DFT results

4H-carborundum, silicon–vacancy complex (Si_C–v_C), 4H polytype, charge -1, spin 1/2, on the quasi-cubic site of C and the quasi-cubic site of C, about C1 symmetry, nucleus: Si with 4 Si at 2.17 to 2.22 Å, part of the defect, 3.35 Å from the atom with the most spin
functional: PBEsol on HSE06 geometries
atomic spin population (Voronoi partitioning): 0.006 electrons

c-elemental silicon, vacancy–fluorine complex (v_Si–F_i), charge 0, spin 1/2, about Cs symmetry, nucleus: Si with 4 Si at 2.35 to 2.36 Å, 3.74 Å from the atom with the most spin, mean of 2 alike
functional: HSE06
atomic spin population (Voronoi partitioning): 0.033 electrons
s contribution to the site's PAW-sphere spin magnetisation: 0.004 electrons
p-projected spin magnetization within the atom's PAW sphere: 0.010 electrons
d-orbital spin population in the atom's PAW sphere: 0.002 electrons

monoclinic HfO2 [P21/c], P on O's site, charge 0, spin 1/2, on the O site with 3 Hf at a mean 2.08 Å, about C1 symmetry, nucleus: Hf with 6 O at 2.03 to 2.24 Å and 1 P at 2.75 Å, 2.75 Å from the atom with the most spin
functional: r2SCAN on HSE06 geometries
remark: this charge is never the stable one
atomic spin population (Voronoi partitioning): 0.035 electrons

beta-trisilicon tetranitride [P6_3/m], zirconium-for-silicon substitution, charge -1, spin 1/2, about Cs symmetry, nucleus: Si with 4 N at 1.73 to 1.74 Å, 4.59 Å from the atom with the most spin
functional: DD-PBE0 on HSE06 geometries
atomic spin population (Voronoi partitioning): 0.015 electrons

alpha-quartz silicon dioxide, interstitial gold, charge +2, spin 1/2, about C2 symmetry, nucleus: O with 2 Si at 1.64 to 1.66 Å, 2.47 Å from the atom with the most spin, mean of 2 alike
functional: r2SCAN on HSE06 geometries
atomic spin population (Voronoi partitioning): 0.084 electrons

zinc-blende SiGe [F-43m], interstitial iron, an ordered alloy, charge +1, spin 3/2, about C3v symmetry, nucleus: Si with 4 Ge at 2.40 Å, 4.65 Å from the atom with the most spin, mean of 3 alike
functional: DD-PBE0 on HSE06 geometries
atomic spin population (Voronoi partitioning): 0.007 electrons

monoclinic indium gallium zinc oxide (InGaZnO4) [P2/m], tin–fluorine complex (Sn_Ga–F_i), Ga and Zn ordered in rows, charge +1, spin 1/2, about Cs symmetry, nucleus: Ga with 5 O at 1.90 to 2.01 Å, 2.01 Å from the atom with the most spin
functional: HSE06
atomic spin population (Voronoi partitioning): -0.012 electrons
s contribution to the site's PAW-sphere spin magnetisation: -0.007 electrons
p-projected spin magnetization within the atom's PAW sphere: -0.010 electrons
d-orbital spin population in the atom's PAW sphere: 0.001 electrons

cubic diamond (carbon), magnesium on a lattice site, charge 0, spin 1, about C3v symmetry, nucleus: C with 4 C at 1.53 to 1.54 Å, 3.7 Å from the atom with the most spin, mean of 6 alike
functional: r2SCAN on HSE06 geometries
atomic spin population (Voronoi partitioning): 0.010 electrons

Si2N2O [Cmc21], C on N's site next to a vacancy of N, charge +3, spin 1/2, about C1 symmetry, nucleus: Si with 1 O at 1.61 Å, 2 N at 1.71 to 1.72 Å and 1 C at 1.81 Å, 1.81 Å from the atom with the most spin
functional: PBEsol on HSE06 geometries
atomic spin population (Voronoi partitioning): 0.009 electrons